First-principles data

Crystal; Symmetry; System; Method; Remark; Result; measured
SnGeO4; F-43m; -; MACE-MPA-0 (machine-learned potential); -; volume 26 Å³/atom; -
alpha-quartz SiO2; #154; -; LDA; -; calculated band gap 5.8 eV; band gap 9.0 eV (quartz, approximate)
W2MoS4Se2; #156; -1% [0001] uniaxial strain; PBE+D3(BJ); -; mean transverse strain 0.060 %; -
Ge2Si3C3Sn2; R3m; +2% biaxial strain in the (0001) plane, other dimensions held; LDA; -; "energy relative to the unstrained cell 10.69 meV/atom; mean in-plane stress, positive in tension 5.098 GPa"; -
BiOCl; -; free-standing 2D crystal; RPBE; -; ionization potential 7.6 eV; -
ZrTi3S8; P-4m2; -; r2SCAN; -; volume 21 Å³/atom; -
Laves phase KBi2; -; -; optB88-vdW; -; formation energy -0.4 eV/atom; -
MgZn2O3; #5; -; PBE; -; hole mass (harmonic mean over directions) 0.739 m_e; -
RuOS; #31; -; PBEsol; -; "lowest optical phonon at the zone centre (negative if imaginary) 188.9 cm⁻¹; mean electronic relative permittivity 13.21; long-wavelength refractive index (mean over directions) 3.634"; -
InS; C2/m; -1% biaxial strain in the (001) plane; PBE+D3(BJ); -; "hole mass (harmonic mean over directions) 0.325 m_e; energy relative to the unstrained cell 1.169 meV/atom; mean in-plane stress, positive in tension -0.794 GPa"; -
Si3CO8; #5; -; RPBE; -; calculated smallest direct gap 6.123 eV; -
ordered MoS1.5Te0.5; #164; P3m1-ordered, unlike-pair fraction 5%; PBE; doubtful: it includes the strain energy of another functional's geometry; energy relative to the P3m1 order with 20% unlike pairs 3.264 meV/atom; -